Calculated properties

1. BiAlO₃ (space group R3m), (0001)-plane biaxial strain: +3%, cell clamped out of plane: PBEsol electron effective mass 0.34 m₀
2. CsAsBr4 (space group Cmmm): PBEsol (remark: doubtful) electron effective mass 0.58 m₀
3. CsO (space group Immm), uniaxial strain ε = +3% along [001]: WC electron effective mass 0.59 m₀
4. PbCdSe2 (space group R-3m), +3% biaxial strain in the (0001) plane, other dimensions held: LDA (remark: doubtful: the gap is so narrow that the bands may be inverted) electron effective mass 0.17 m₀
5. Cu2S (space group P43212), +0.5% uniaxial strain along [110]: PBEsol electron effective mass 0.29 m₀
6. In₂GaAlO₆ (space group R3), under an applied pressure of 2 GPa: RPBE electron effective mass 0.24 m₀
7. ScNbO4 (space group Cmmm), +4.5% shear strain between [001] and [100]: PBEsol electron effective mass 0.82 m₀
8. Zn₂SSe (space group P4̄m2), +1% (001) biaxial strain: PBEsol electron effective mass 0.12 m₀